Computed values

HoAgSn in P63mc, CB electrons; DFT-HSE06; Seebeck coefficient at 900 K (doping 1e+18 per cm³) -26 μV/K; Seebeck coefficient at 900 K (doping 1e+19 per cm³) -26 μV/K; Seebeck coefficient at 900 K (doping 1e+20 per cm³) -27 μV/K; Seebeck coefficient at 900 K (doping 1e+21 per cm³) -32 μV/K